Calculated properties

formula & space group & method & result \\
\hline
Sr3Ir4Al4 & I-43m, #217 & DFT (r2SCAN) & lightness (L*) 71; a* coordinate in CIELAB color space 3; CIELAB b* (+ yellow, − blue) -3; CIELAB chroma 4 \\
K3MgH5 & I4/mcm, #140 & DFT (r2SCAN) & atomic volume 18.6 Å³/atom \\